DFT results

With r²SCAN, we obtain for the (010) surface of MnFe14Ga (space group Cmmm) (ending in MnFe6Ga over 8 Fe) a work function of 4.67 eV. With r²SCAN, we obtain for the (111) surface of Zr6Pd7Al16 (space group Fm-3m) (ending in 3 Zr over 3 Al) a work function of 4.10 eV.